## rhombohedral SnCu3Cs2F12 (space group R-3m), neutral Cu vacancy defect, 36-atom cell, from the pure elements
DFT (PBEsol) results
remark: not the ground state; doubtful
formation energy: 2.49 eV